Calculated properties

With r2SCAN, we obtain for Ca<sub>2</sub>BeAs<sub>2</sub> (space group Cmce) a density of 3.13 g/cm³, an energy above competing phases of 154 meV/atom and a cohesive energy of 3.71 eV/atom. Calculations on kalsilite (KAlSiO4) (space group P63) with r2SCAN yield a density of 2.61 g/cm³, an energy above competing phases of -52 meV/atom and a cohesive energy of 5.95 eV/atom. Experiment gives it a density of 2.61 g/cm³ (kalsilite, hexagonal, specific gravity of mineral). With r²SCAN+rVV10, we obtain for Rb<sub>2</sub>Ni<sub>2</sub>Br<sub>3</sub>Cl<sub>3</sub> (space group P6<sub>3</sub>/mmc) a density of 4.09 g/cm³, an energy above competing phases of 29 meV/atom and a cohesive energy of 3.39 eV/atom. Calculations on FrTlI2Br2 (space group C2/c) with r²SCAN+rVV10 yield a density of 5.08 g/cm³ and an energy above competing phases of 68 meV/atom.